First-principles data

According to r2SCAN, Zn2Sc2O5 (R3m, no. 160) (absolute temperature 600 K) has a percentage ratio of third-order to harmonic forces under classical thermal sampling of 25, a 4ph percentage of the scattering rate of heat-carrying modes of 15 and a coherence contribution to lattice thermal conductivity in percent of 11.

At the r2SCAN + SOC level, p-type carriers in barium carbonate (Pmmn, no. 59) shows a 600 K Seebeck coefficient when doped to 1e+18 carriers per cubic centimeter of 758 uV/K, a 600 K Seebeck coefficient when doped to 1e+19 carriers per cubic centimeter of 560 uV/K, a 600 K Seebeck coefficient when doped to 1e+20 carriers per cubic centimeter of 363 uV/K and a 600 K Seebeck coefficient when doped to 1e+21 carriers per cubic centimeter of 179 uV/K.

At the r2SCAN+rVV10 level, CsCu3S2 (P-3m1, no. 164) shows a max. phonon frequency of 441 cm^-1, a zone-center wavenumber νLO of the highest longitudinal mode of 441 cm^-1, a mean phonon frequency of 168 cm^-1, a first-moment Debye temperature of 323 K, a width of the widest forbidden frequency range between phonon bands of 100 cm^-1 and a phonon zero-point energy EZP of 31.3 meV per atom.

At the r2SCAN + SOC level, n-type conduction in K(HF)(H2PO4) (P21/c, no. 14) shows a 600 K Seebeck coefficient when doped to 1e+18 carriers per cubic centimeter of -501 uV/K, a 600 K Seebeck coefficient when doped to 1e+19 carriers per cubic centimeter of -305 uV/K and a 600 K Seebeck coefficient when doped to 1e+20 carriers per cubic centimeter of -132 uV/K.

At the HSE06 + SOC level, SrAl2Si2 (P-3m1) shows a 300 K intrinsic carrier concentration of 4.2e+19 cm^-3, a 600 K intrinsic carrier concentration of 7.1e+19 cm^-3 and a 900 K intrinsic carrier concentration of 1.1e+20 cm^-3.

At the r2SCAN + SOC level, n-type conduction in AlSiSe (R-3m, no. 166) shows a 300 K Seebeck coefficient when doped to 1e+18 carriers per cubic centimeter of -548 uV/K, a 300 K Seebeck coefficient when doped to 1e+19 carriers per cubic centimeter of -350 uV/K, a 300 K Seebeck coefficient when doped to 1e+20 carriers per cubic centimeter of -163 uV/K and a 300 K Seebeck coefficient when doped to 1e+21 carriers per cubic centimeter of -39 uV/K.

According to HSE06, Sr2Pd3O8 (R-3m) has an ε_inf of 5.63, a refractive index of 2.37, a birefringence Δn of 0.678, a below-bandgap Fresnel reflectance of 0.166 and a high-frequency polarizability α∞ of 26.3 Å³ per formula unit.

According to r2SCAN+U and HSE06, Ti2VO6 (Pnnm, no. 58) has an ε_inf of 5.67, a lattice contribution to the permittivity ε_latt of 155, a refractive index of 2.38, a birefringence Δn of 0.268, a below-bandgap Fresnel reflectance of 0.167 and a high-frequency polarizability α∞ of 14.2 Å³ per formula unit.

At the r2SCAN level, luzonite Cu3AsS4 (absolute temperature 300 K) shows a frequency ω at which the normalized cumulative κL reaches 50% of 42 cm^-1 and a frequency ω at which the normalized cumulative κL reaches 90% of 75 cm^-1.

At the r2SCAN level, Tl6TeO12 (R-3) shows a square root of the per-axis mean-square displacement (MSD) of Tl at 298 K of 0.081 angstrom, a square root of the per-axis mean-square displacement (MSD) of Te at 298 K of 0.064 angstrom and a square root of the per-axis mean-square displacement (MSD) of O at 298 K of 0.092 angstrom.

According to r2SCAN+rVV10, ordered Mg0.125Cd0.875Te (F-43m, no. 216) has a mean Mg on-site force constant of 80 N/m, a mean Cd on-site force constant of 77 N/m and a mean Te on-site force constant of 104 N/m.

At the r2SCAN+U and PBEsol+U level, Sr2YCu2MnO7 (Ima2, no. 46) shows a static εr of 17.8.

At the r2SCAN level, praseodymium orthoniobate (C2/c, no. 15) (absolute temperature 300 K) shows a frequency ω at which the normalized cumulative κL reaches 50% of 68 cm^-1 and a frequency ω at which the normalized cumulative κL reaches 90% of 275 cm^-1.

At the r2SCAN level, ordered ZnTe0.125Se0.875 (F-43m, no. 216) shows a Fröhlich coupling constant αh of 0.81 and an electron Fröhlich coupling constant of 0.37.

According to r2SCAN, CsTaB2O6 (Pmn21, no. 31) has a powder d_eff of 0.31 pm/V, a largest second-harmonic generation d coefficient for all-parallel polarisations of 0.63 pm/V and a Miller's delta of 0.029 pm/V.

According to r2SCAN, barium iodate (C2/c, no. 15) (absolute temperature 300 K) has a κ-weighted median phonon group velocity for transport along the least conductive direction of 1.1 km s⁻¹ and a median heat-carrier lifetime in the least thermally conductive direction of 5.4 ps.

At the r2SCAN + SOC level, n-type conduction in Zr2FePtSb2 (I-42d, no. 122) (remark: The undoped crystal's own electrons and holes change the coefficient by 10 μV/K or more up to 10¹⁸ per cm³ at 900 K, and the second set's often at heavier doping and lower temperature too. Those values hang on the gap, and on giving electrons and holes the same relaxation time. HSE06 gives these bands a gap of 1.54 eV) shows a 300 K Seebeck coefficient when doped to 1e+18 carriers per cubic centimeter of -676 uV/K, a 300 K Seebeck coefficient when doped to 1e+19 carriers per cubic centimeter of -478 uV/K, a 300 K Seebeck coefficient when doped to 1e+20 carriers per cubic centimeter of -284 uV/K and a 300 K Seebeck coefficient when doped to 1e+21 carriers per cubic centimeter of -116 uV/K.

At the PBEsol + SOC level, Ba2IrO3 (Immm, no. 71) shows a resistivity ρ at 300 K of 16.0 μΩ cm.

At the r2SCAN level, CuMg2AlSe4 (I-42m, no. 121) shows a mean Cu on-site force constant of 47 N/m, a mean Mg on-site force constant of 102 N/m, a mean Al on-site force constant of 168 N/m and a mean Se on-site force constant of 130 N/m.

According to r2SCAN, Ba2MgF6 (P-3m1) (at 300 K) has a κL ∥ a (within one 100 nm grain) of 1.9 W m⁻¹ K⁻¹, a κL along b in a single 100 nm grain of 1.9 W m⁻¹ K⁻¹ and a c-axis κph within one 100 nm crystallite of 2.1 W m⁻¹ K⁻¹.

According to r2SCAN, Ti3O (P312, no. 149) (absolute temperature 600 K) has a percentage ratio of third-order to harmonic forces under classical thermal sampling of 20 and a 4ph percentage of the scattering rate of heat-carrying modes of 4.

According to r2SCAN+U, BaCe2O4 (Pnma, no. 62) (absolute temperature 300 K) has a frequency ω at which the normalized cumulative κL reaches 50% of 51 cm^-1 and a frequency ω at which the normalized cumulative κL reaches 90% of 127 cm^-1.

At the r2SCAN+rVV10 and PBEsol+U level, Ba3MnUS6 (R-3c, no. 167) shows a static εr of 16.5.

At the r2SCAN level, the Fe 2p core level of kagome Fe3Sn2 (R-3m) (reference: LaFePO, in space group 129) shows a binding energy with respect to EF of 707.15 eV, a core-level shift of 0.35 eV, an initial-state contribution to the binding energy shift of 0.28 eV and a screening correction to the initial-state core-level shift of 0.07 eV.